an SnS-type monolayer of SnTe, at -2% strain along the zigzag axis with the other axis held, uniform polarization reversal at fixed lattice by r2SCAN+rVV10 (remark: not checked against measurements) → energy barrier ΔE for ferroelectric switching 10.94 meV per 4-atom cell
amorphous InGaZnO4, O atom (bonded to 2 In and 1 Zn; 3.86 Å from the defect) at interstitial H (charge -1; as a hydroxyl; nearest metals Zn at 2.5 Å, Zn at 2.6 Å, In at 2.6 Å, In at 2.8 Å and Ga at 2.9 Å) by HSE06 on r2SCAN geometries (remark: such values missed their lab check; a learned potential made the glass; metals trap two of the electrons, and in HSE06 such forms are almost never as stable as charge +1; includes a lasting rearrangement of the glass; the sign means little, as η is near 1) → ¹⁷O C_Q 5.09 MHz
the gas-phase reaction Cd(NMe2)2 → CdH(NMe2) + MeN=CH2 by r2SCAN-D4//PBE0-D3(BJ) (remark: not checked against measurements) → single-step enthalpy barrier at 298 K 159.6 kJ mol⁻¹
a free-standing (001) film of 10 cation layers cut from anatase (I41/amd) TiO2, bare by PBEsol on r2SCAN+rVV10 geometries (remark: not checked against measurements; these methods wrongly put other TiO2 phases below rutile) → relative energy with respect to the bulk rutile phase (P42/mnm) 132.0 meV per cation, bulk energy of the corresponding polymorph with respect to rutile (P42/mnm) -63.4 meV per cation
a-SiO2 slab with 4.1 surface OH per nm², phenylphosphonic acid adsorbed, slab cell with a surface area of 1.45 nm² by ωB97M-V//r2SCAN+rVV10 (remark: not checked against measurements; one patch of a glass that a learned potential made; the slab has a lower form) → E_ads of the molecule (negative = bound) -1.70 eV
second transition state in the aqueous oxidation of the Si-Si bond of SiH2(OH)-SiH(SiH3)2 (a cluster model of silicon) by H2O2, 3 further explicit waters, etchant at 1 mol/L, multistep oxidation; at this point: 2 H transfers by B3LYP-D4/C-PCM → internuclear distance of the scissile Si–Si bond to the leaving group 2.359 Å, imaginary frequency magnitude 454 cm^-1
hexagonal GaN (P63mc) with Si substituting for 6.25% of the Ga atoms (2.7×10²¹ cm⁻³), periodic dopants in charge state q = 0, undoped lattice parameters from r2SCAN, w/o SOC by r2SCAN (remark: the same calculation in HSE06 missed its lab check) → absorption-edge blueshift of the pristine host in the rigid-band approximation (RBA) at equivalent electron doping 2.209 eV, optical mass m_opt of the unperturbed host bands filled to the same electron concentration 0.638 mₑ, bare plasma frequency ω_p of the pristine host under rigid-band n-type doping to the same carrier density 2.44 eV
decomposition of adsorbed cyclo[C(CO)CHCHCHCH] to adsorbed cyclo[CCHCHCHCH] and adsorbed CO on Rh(211) by RPBE//rev-vdW-DF2 → activation barrier relative to the adsorbed reactant 0.76 eV, TS energy vs. gas-phase reactant -1.25 eV
molybdenum incorporated at one Al lattice site 4.0 Å beneath the Al3Ta(110) surface (Al-terminated) by rev-vdW-DF2 (remark: this method missed its lab check on pure metals) → ΔE_sub (Mo from Mo(s), Al to Al(s)) 1.38 eV
Co(0001) with a terrace Cl density of 1.2 per nm², etch step *CoCl2 + *Cl → CoCl3(g) (the Co is an adatom, and takes Cl from the terrace), A = 0.84 nm² per surface cell by RPBE//r2SCAN+rVV10 (remark: not checked against measurements; a higher saddle may lie on the way; the saddle may be that of another motion) → activation energy E_a 0.55 eV, energy barrier of the back reaction from the adsorbed products 0.22 eV
cubic diamond (C), carbon–hydrogen defect pair (C_i–H_i), charge +1, Cs symmetry, local vibrational mode: the highest of 6 found about its light atoms, mainly a stretch of C-H by r2SCAN → fractional contribution of the defect's hydrogen atom to the kinetic energy of the mode 0.94, fractional contribution of the defect's carbon atom to the kinetic energy of the mode 0.06, angle between ⟨110⟩ and the displacement of the defect H atom 4 deg
the gas-phase dissociative ionization e⁻ + Mo(NtBu)2Br → Mo(NtBu)Br + NtBu⁺ (rearranged) + 2 e⁻ by B2GP-PLYP-D3(BJ)//ωB97X-D3(BJ) (remark: not checked against measurements; spin-contaminated) → thermodynamic threshold energy at 0 K 10.91 eV
Mo3Si film grown by thermal ALD from sequential Mo(C6H6)2 and Si2H6 exposures, in that order, on Si-terminated Mo3Si(110), doses: 10 Pa for 2 s then 100 Pa for 10 s, with 5 s purges by a mean-field microkinetic model on RPBE//rev-vdW-DF2 (worse than guessing on published processes) (remark: this model missed its lab check; the model has no sink for the precursor's carbon, so any that stays limits growth; no growth of Mo3Si; that may be false, as this functional puts deposition too far uphill) → net growth per cycle (GPC) of Mo at 400 °C 0.00 atoms/nm², net growth per cycle (GPC) of Si at 400 °C 0.00 atoms/nm²
reaction CH3C(C)CHC(CH3)CH2O* + O* → CH3C(C)CHC(CH3)CHO* + OH* on the Ru(0001) surface by harmonic transition-state theory on RPBE//rev-vdW-DF2 → log10(k_f/s⁻¹) at 200 °C, per site at unit coverages -4.5, log10(k_f/s⁻¹) at 300 °C, per site at unit coverages -1.4, log10(k_f/s⁻¹) at 400 °C, per site at unit coverages 0.9, log10 of the reverse rate coefficient in s⁻¹ per surface site at 300 °C, for unit coverages of the reacting species 0.7
a C dangling bond (backed by three Si) near the interface of SiO2 on the polar faces of 4H-SiC (model 4), 0.8 Å into the 4H-SiC from interface 2, the C face, (000-1), of 4H-SiC against SiO2, total charge 0, reaction: C• + H2 → C-H + H by HISS (remark: one path at one site in one model; the same calculation in HSE06 missed its lab check) → relative energy of the initial state (zero: separated neutral dangling bond and H2 gas molecule) 0.65 eV, transition-state energy, E_TS, with the bare neutral dangling bond and H2 in the gas phase as the energy zero 0.85 eV, reaction energy for infinitely separated reactants and products 0.12 eV
wurtzite-type AlN with scandium substituted on 41.7% of the cation sites, single-domain, fully relaxed Al28Sc20N48 supercell, one special quasi-random structure by r2SCAN (remark: uncertain, as one strain is very soft; functionals disagree widely) → piezoelectric modulus d33 33.6 pm/V
beta-Si3N4 [P6_3/m], carbon–phosphorus defect pair (CN–PSi), charge +1, spin 1/2, on the N site with 3 Si at a mean 1.73 Å, about Cs symmetry, nucleus: Si with 3 N at 1.72 to 1.73 Å and 1 C at 1.84 Å, 1.84 Å from the atom with the most spin, mean of 2 alike by DD-PBE0 on HSE06 geometries (remark: the isotropic part lacks core polarization) → isotropic hyperfine constant a(²⁹Si) 33.4 MHz, axial spin-dipolar term b of the ²⁹Si A-tensor (A∥ = a_iso + 2b) 0.93 MHz
ZrO2 in the antipolar Pbca structure with a cation-site Si doping level of 6.25%, epitaxially strained to the (111) plane of the polar phase at 0% biaxial strain, in its own lowest-energy orientation, single Zr30Si2O64 SQS by r2SCAN+rVV10 → Si effective coordination number 4.3, average length of bonds to Si 1.724 Å, Zr effective coordination number 6.7, average length of bonds to Zr 2.148 Å, O effective coordination number 3.1, average length of bonds to O 2.093 Å
amorphous InGaZnO_x (In/Ga/Zn molar ratio 1/4/1), Ga atom (neighbours O at 1.82, 1.84 and 1.86 Å; nearest metal Ga at 2.94 Å; 1.88 Å from the defect) with the most spin in its sphere at an O vacancy (charge +1; the missing O was bonded to 1 In and 1 Ga; nearest metals Ga at 1.9 Å, In at 1.9 Å, Ga at 2.7 Å, Zn at 3.0 Å and Ga at 3.6 Å) by HSE06 on r2SCAN geometries (remark: a learned potential made the glass; this form is never the stable one in HSE06) → s-like net spin within the atom's PAW radius 0.068 electrons, p contribution to the atom's net spin in its projector augmented-wave (PAW) sphere 0.094 electrons, n_d↑ − n_d↓ in the atom's PAW sphere 0.011 electrons
wurtzite GaN [P6_3mc], native nitrogen interstitial (N_i), global-minimum configuration found for each charge state by HSE06 (remark: not checked against measurements) → minimum principal component of the elastic dipole tensor, charge state +1, Fermi level at the valence band maximum (positive for expansion) 12.6 eV, intermediate principal double-force moment of the defect (elastic dipole, positive = expansive), charge +1, Fermi level at the top of the valence band 13.9 eV, maximum principal elastic dipole, charge +1, E_F − E_VBM = 0 (positive for expansion) 22.0 eV
gas-phase dissociative electron attachment e⁻ + iPr-amd → (CH3)2CHNCNCH(CH3)2 + CH3⁻, parent molecule: the neutral radical of the N,N'-diisopropylacetamidinato ligand by B2GP-PLYP-D3(BJ)//ωB97X-D3(BJ) (remark: not checked against measurements) → thermodynamic threshold energy at 0 K 0.86 eV
gas-phase dissociation Ru(allyl)Br(CO) → Ru(allyl)(CO) + Br by ωB97M-V//ωB97X-D3(BJ) (remark: not checked against measurements) → ΔE_diss(0 K) 3.29 eV
bare SrO-terminated tetragonal SrTiO3(001), etch step CH2F2(g) → CH2F (on 1 O and 1 Sr) + F (on 2 Sr) (CH2F2 breaking its C-F bond), A = 1.21 nm² per surface cell by transition-state theory on HSE06-D3(BJ)//r2SCAN+rVV10 (remark: not checked against measurements) → log10 of the gas-surface reaction rate per open site in s⁻¹ at 1 Torr and 25 °C, gas phase as the initial state -25.9, log10 of the gas-surface reaction rate per open site in s⁻¹ at 1 Torr and 250 °C, gas phase as the initial state -14.0, log10 of the gas-surface reaction rate per open site in s⁻¹ at 1 Torr and 600 °C, gas phase as the initial state -7.4, base-10 logarithm of the forward rate constant in s⁻¹ at 25 °C, with the adsorbed state as the initial state -23.4, base-10 logarithm of the forward rate constant in s⁻¹ at 250 °C, with the adsorbed state as the initial state -8.1, base-10 logarithm of the forward rate constant in s⁻¹ at 600 °C, with the adsorbed state as the initial state 0.2
gas-phase ion-pair formation e⁻ + HfEtCl3 → HfCl3⁻ + C2H5⁺ + e⁻ by ωB97M-V//ωB97X-D3(BJ) (remark: not checked against measurements) → thermodynamic threshold energy at 0 K 9.85 eV
gas-phase ion-pair formation e⁻ + SiCl(OMe)2 → Si(OMe)2⁺ + Cl⁻ + e⁻ by B2GP-PLYP-D3(BJ)//ωB97X-D3(BJ) (remark: not checked against measurements) → thermodynamic threshold energy at 0 K 7.64 eV
transition state in the aqueous oxidation of the Ge-Si bond of Ge(SiH3)(OH)2-SiH3 (a cluster model of SiGe) by H2O2, no further explicit waters, etchant at 1 mol/L, one-step oxidation; at this point: Ge-O forms, Si-O forms, Ge-Si breaks, O-O breaks and H transfer by B3LYP-D4/C-PCM → Ge–Si distance to the leaving group 2.581 Å, imaginary frequency magnitude 563 cm^-1, d(Ge–O) of the forming bond 2.653 Å, angle θ between the incipient bond and the bond to the leaving group (LG) 44 deg
amorphous indium-zinc oxide (1:3 In:Zn), Zn atom (bonded to 4 O at 1.97 to 1.98 Å), defect-free, melt-quenched sample 1 by r2SCAN with semicore states (remark: such values missed their lab check; a learned potential made the glass) → zinc-67 quadrupolar coupling C_Q 20.0 MHz
bare Pt(111), MoCl5 adsorbed on a full inhibitor layer of ethanol (bound by EtOH → C2H5O* + ½ H2; 4.2 per nm²), 1.67 nm² cell, gas at 10 Pa by transition-state theory on optB88-vdW//r2SCAN+rVV10 (remark: not checked against measurements; the reference layer relaxed to a lower form; with estimated vibrations) → log10 of the equilibrium site occupancy (fraction of sites) by the intact molecule at 400 °C, neglecting reactions -7.8
V_O–H complex near the a-Al2O3/bixbyite In2O3(001) interface, 5.2 Å into the a-Al2O3 from interface 1 by HSE06 (remark: one site in one model; a nearby site is lower; a lower state of another sort isn't counted; a lower structure may be missing; the passivant doesn't stay bonded at the defect; includes a wider rearrangement of the stack; not checked against measurements) → H binding energy at fixed charge state q = +2 (free-atom reference, positive = bound) 2.35 eV, binding energy relative to an isolated H atom (positive when bound) with the Fermi level at the valence band maximum of bixbyite In2O3 8.44 eV, energy gain on capture of a neutral H atom from vacuum (Fermi level at the gap centre of In2O3 in the bixbyite structure, positive if exothermic) 7.14 eV
gas-phase DEA channel RuH(PF3)3 + e⁻ → RuH(PF3)2⁻ + PF3 by r2SCAN-D4//ωB97X-D3(BJ) (remark: not checked against measurements) → thermodynamic threshold energy at 0 K -0.39 eV
pristine (111) facet of Cu, ordered monolayer of the phosphonic acid C2H7O3P (R-PO(OH)2 → RPO3H* + ½ H2, R = ethyl) by r2SCAN+rVV10 on rev-vdW-DF2 geometries (remark: this kind of calculation missed its lab check) → most stable coverage by energy per molecule (among 3.64, 4.55 and 5.21) 4.55 molecules/nm²
bcc-Mo(110)/fcc-Cu(111) interface at an interfacial O coverage of 45.2 atoms nm⁻², bottom-to-top order, 11:14 surface-cell match, maximum strain 1.7%, 4° twist between close-packed rows of successive crystals by PBEsol (remark: the same calculation in r2SCAN missed its lab check; an idealized interface; a lower structure may exist) → work of separation along the weakest cleavage plane 0.72 J/m2